Calculated properties

With r2SCAN+rVV10//rev-vdW-DF2, we obtain for the reaction Ti(CH3)2Cp2* + H* → Ti(CH3)2(Cp)* + CpH* on Si/Ti-terminated C54-TiSi2(131) (axes a < b < c) (remark: the same calculation in rev-vdW-DF2 missed its lab check; the path may rise further; only an estimate, as no saddle converged) an activation barrier from the separately adsorbed reactants of 0.47 eV.
With rev-vdW-DF2 with HSE06 band edges, we obtain for H on P's site in GaAl3P4 [P-43m] (an ordered alloy, with the pure elements as reservoirs) (remark: not checked against measurements) a formation energy with Fermi level in mid gap of 3.24 eV and a most stable charge with Fermi level in mid gap of 0.00 e.
Calculations on amorphous Ru30Si45O25 (melt-quenched) with LDA on PBEsol geometries (remark: its elements have begun to separate, so it may depend on the cell's size; a learned potential made the glass) yield a density of states at the Fermi level of 0.28 states/(eV atom).
Calculations on acid hydrolysis of the Hf–N bond by aqueous H3O⁺ in the HfF3-NH2 cluster model of an oxidized hafnium nitride surface (3 further explicit waters, etchant at 1 mol/L, hydrolysis) with ωB97M-V/SMD//B3LYP-D4 (remark: this method missed its lab check; the metal has fewer neighbors than in many solids, so may react far more easily than its film; the metal may hold too few waters; ωB97M-V's barriers on metals are below measured ones) yield a Gibbs energy barrier at 25 °C (largest rise from the reactants or any minimum reached first) of 43.3 kJ/mol and a log10 of the Eyring rate per bond in s⁻¹ (25 °C, 1 mol/L of etchant) of 5.2.
Calculations on Sr on Hf's site next to W on Hf's site in monoclinic HfO2 [P21/c] (charge -1, spin 1/2, about C1 symmetry, nucleus: O with 3 Hf at 2.08 to 2.37 Å, 1 W at 2.23 Å and 1 O at 2.33 Å, 2.23 Å from the atom with the most spin) with HSE06 hybrid DFT yield a principal ¹⁷O hyperfine value (smallest in size) of 0.56 MHz, a principal ¹⁷O hyperfine value (middle in size) of 2.88 MHz, a principal ¹⁷O hyperfine value (largest in size) of -7.66 MHz and a core-polarization part of the isotropic ¹⁷O hyperfine coupling of 0.85 MHz.
Calculations on an ordered monolayer of the phosphonic acid C18H39O3P (R-PO(OH)2 → RPO3* + H2, R = octadecyl) on (111) face of bare rhodium (4.6 molecules per nm², 2 per cell) with rev-vdW-DF2 (remark: this kind of calculation missed its lab check) yield a monolayer thickness (from the uncoated surface's top atom to the molecules', not counting H) of 20.7 Å.
With HSE06 on r2SCAN geometries, we obtain for Be-doped BAs (F-43m, 3.12% of B sites substituted, 1.1×10²¹ cm⁻³) (periodic array of neutral dopants, at the undoped r2SCAN lattice, no spin-orbit coupling) (remark: this method missed its lab check) an optical effective mass of the holes of 0.354 m_e and a unscreened plasma energy of 2.11 eV.
With ωB97M-V/SMD//B3LYP-D4, we obtain for In-O bond scission by aqueous OH⁻ in In(OH)2(H2O)-OSi(OH)3 (a model cluster for In silicate) (3 further explicit waters, etchant at 1 mol/L, hydrolysis) (remark: this method missed its lab check; includes the metal's uptake of water; the metal may hold too few waters; forms with a further bridge, which can be much lower, were left out) a Gibbs energy of the product complex relative to the separated reactants (25 °C) of -48.7 kJ/mol.
Calculations on gaseous SiCl (name: chlorosilylidyne radical) with binary-encounter-Bethe (BEB) theory on G0W0 levels//ωB97X-D3(BJ) (remark: this method missed its lab check) yield a peak total electron-impact ionization cross section of 7.49 Å².
Calculations on Zn_5 cluster on the clean RuO2(110) surface (unreacted with the surface) with RPBE (remark: the same calculation in r2SCAN+rVV10 missed its lab check; the slab's magnetism may be an artefact) yield an energy of the heaped or upright form less the flat-lying form of 0.15 eV.
Calculations on vacancy-mediated Cr diffusion in gold (Au) [Fm-3m] (on Au's site, paired with a vacancy of Au) with RPBE on r2SCAN geometries (remark: not checked against measurements) yield a migration barrier (in all three dimensions) of 0.81 eV, a top of the highest hop in which the guest moves (above the lowest guest-vacancy pair) of 0.81 eV and a solute-vacancy binding energy (positive if they attract) of 0.01 eV.
Calculations on Se replacing S paired with Cl replacing S in molybdenite (molybdenum(IV) sulfide) [P63/mmc] (2H polytype, at the measured lattice, charge +1, atom: Cl with 3 Mo at 2.46 Å, part of the defect) with PBEsol ΔSCF on r2SCAN geometries (remark: such values missed their lab check, which had only other elements) yield a core-level Cl 2p binding-energy shift (relative to Cl on S's site at charge +1) of 0.04 eV.